PBEsol run on CsRbCa₂Sb₂ (P4mm) finished: lowest optical phonon frequency at Γ (imaginary shown as negative) = 45.74 cm-1, ⟨ε∞⟩ = 6.335, orientation-averaged phonon thermal conductivity at 300 K = 1.125 W/(m K), κ_lat ⊥ c at 300 K = 1.365 W/(m K), lattice thermal conductivity parallel to c (300 K) = 0.646 W/(m K), average κL at 300 K (isotopically pure) = 1.141 W/(m K)